DFT results

crystal & symmetry & system & functional & remark & substitution energy [eV] \\
\hline
SrMgPdAg & #160 & Ni$_{\mathrm{Pd}}$ defect, 1 out of 8 & hybrid DFT (HSE06) & - & 1.6 \\
YCo$_3$O$_6$ & #12 & Cd$_{\mathrm{Co}}$ defect (site 1 of 2), 1 out of 9 & r2SCAN+rVV10 & doubtful & 4.6 \\
Nb$_2$WMo$_4$ & #160 & Mn$_{\mathrm{Mo}}$ defect (next to 4 Mo and 4 Nb), 1 out of 16 & DFT (PBEsol) & - & 0.5 \\
In3GaPSb3 & R3m & Se substituting for P, 1 in 4 & hybrid DFT (HSE06) & doubtful: it includes the strain energy of another functional's geometry & -0.2 \\
Ba2Nb5O9 & P4/mmm & Sc substituting for Ba, 1 in 4 & DFT (PBEsol) & - & 2.4 \\
rutile GeO2 & P42/mnm & Rh substituting for Ge, 1 in 16 & hybrid DFT (HSE06) & - & 3.0 \\
Zr2PtPdAl2 & P-6m2 & Au substituting for Pd, 1 in 6 & DFT (PBEsol) & doubtful & 0.3 \\
Al$_3$NPAs & #1 & Sb$_{\mathrm{P}}$ defect (site 2 of 2), 1 out of 8 & DFT (PBEsol) & doubtful: it includes the strain energy of another functional's geometry & 2.1 \\
Ni3Si & Pm-3m & Cd substituting for Ni, 1 in 24 & hybrid DFT (HSE06) & - & 1.7 \\
HfTa$_2$N & #129 & Zr$_{\mathrm{Hf}}$ defect, 1 out of 8 & r2SCAN+SOC & doubtful: it includes the strain energy of another functional's geometry & -0.2 \\
TaGe$_2$ & #153 & Bi$_{\mathrm{Ge}}$ defect, 1 out of 18 & mBEEF & doubtful: it includes the strain energy of another functional's geometry & 2.1 \\
CsSrCO3F & Amm2 & Lu substituting for Sr, 1 in 4 & DFT (r2SCAN) & - & 2.6 \\